{"compound": "h-BN", "system": "V_B-N_B complex, at the measured lattice, charge 0, spin 1/2, about Cs symmetry, nucleus: N with 3 N at 1.23 to 1.39 Å, part of the defect, 3.92 Å from the atom with the most spin", "method": "DD-PBE0 on HSE06 geometries", "¹⁴N isotropic hyperfine coupling constant [MHz]": -0.60, "¹⁴N anisotropic hyperfine constant b (A∥ = a + 2b) [MHz]": 0.19, "¹⁴N quadrupole coupling constant e²qQ/h [MHz]": 1.50, "∫(ρ↑ − ρ↓) dV over the atom's Voronoi cell [electrons]": -0.002}
{"compound": "Si–N bond cleavage by aqueous H₂F₃⁻ in the silicon nitride cluster model Si(NH₂)(OH)₂-NH₂", "system": "3 further explicit waters, etchant at 1 mol/L, associative path", "method": "PBE0-D3(BJ)/SMD//B3LYP-D4", "remark": "this method missed its lab check", "Gibbs free energy of association of the separated reactants into the reactant complex at 25 °C [kJ/mol]": -19.1, "free energy of TS1 (Si–F formation with H transfer) relative to the isolated reactants at 25 °C [kJ/mol]": 18.8, "free-energy difference at 25 °C (first intermediate, an adduct, minus separated reactants) [kJ/mol]": -34.3, "free energy of intermediate 2 (an adduct) with respect to the isolated reactants at 25 °C [kJ/mol]": -37.9, "G_rel of transition state 2 (H transfer and Si–N bond rupture, 25 °C, zero at the isolated reactants) [kJ/mol]": -21.6, "free energy of the product complex with respect to the isolated reactants at 25 °C [kJ/mol]": -69.9}